Simulation summary

| Crystal | Space group | System | Theory | Result |
|---|---|---|---|---|
| Pt2TiS2Se4 | P-3m1, #164 | -1% biaxial strain in the (0001) plane | LAK | density of states within about 0.2 eV of the Fermi level 0.219 states/eV per atom |
| SnAg2CaS4 | I-42m, #121 | - | HSE06 | lattice constant a 6.129 Å; lattice constant c 11.03 Å; density 4.029 g/cm³; mean distance to the nearest neighbour 2.486 Å |